DFT results

r2SCAN run on ThZn12 (space group I4/mmm), (101)-oriented surface finished: E_ad (intact H2, r2SCAN) = -0.23 eV
r2SCAN+rVV10 run on defect chalcopyrite ZnGa2Se4 (space group I-4), (102) surface finished: E_surf = 0.67 J m⁻²
r2SCAN run on Li2MgAl5 (space group I4/mmm) finished: ρ_calc = 2.14 g/cc, energy above the convex hull of competing phases = 45 meV per atom, cohesive energy (E_coh) = 2.91 eV/atom, density of states at the Fermi energy = 0.32 per eV per atom
r2SCAN run on Ti2InN (space group P63/mmc), interstitial P (remark: with one N atom pushed out of its site, with a doubt in its output, with the framework broken) finished: P–host binding energy for a single guest atom = -2.57 eV
r2SCAN+rVV10 run on Sc5O7 (space group C2/m) finished: ρ_calc = 4.30 g/cc, energy above the convex hull of competing phases = 44 meV per atom, cohesive energy (E_coh) = 7.18 eV/atom, density of states at the Fermi energy = 0.11 per eV per atom
r2SCAN run on LaNiAl6 (space group P4/mmm), (101)-oriented surface, NM calculation finished: E_surf = 1.32 J m⁻²
r2SCAN run on CsBaFe4As4 (space group Cmmm) finished: ρ_calc = 5.84 g/cc, energy above the convex hull of competing phases = 37 meV per atom, cohesive energy (E_coh) = 3.79 eV/atom, density of states at the Fermi energy = 0.36 per eV per atom
r2SCAN+rVV10 run on Bi3Se2Br (space group I4/mmm), NM calculation finished: atomic volume = 30.8 Å^3/atom
PBEsol run on Hf2IrN2 (space group I4/mmm), (110)-oriented surface finished: electron work function = 3.55 eV
r2SCAN run on Ce3Rh4 (space group R-3), (01-12)-oriented surface finished: E_surf = 1.16 J m⁻²
GW (G0W0 from r2SCAN) run on 1T-hafnium disulphide (space group P-3m1), start: r²SCAN finished: computed E_g = 2.07 eV [observed: band gap = 2.0 eV (indirect)]
r2SCAN run on La3Ag3Bi4 (space group I-43d), (211) surface (remark: may be polar) finished: E_surf = 0.87 J m⁻²
r2SCAN run on GdCo4B (space group P6/mmm) finished: bulk elastic modulus = 160 GPa
r2SCAN run on HfNb6Mo2 (space group C2/m), (310) surface (remark: on (310), with the saddle 0.61 eV below the gas) finished: dissociative adsorption barrier of gas-phase H2O (r2SCAN) = 0.00 eV
r2SCAN+rVV10 run on Sr2CuN2 (space group I4/mmm) finished: E_f = -0.62 eV/atom
r2SCAN+rVV10 run on Ni2Ir (space group Cmcm), (021)-oriented surface finished: E_surf = 2.93 J m⁻²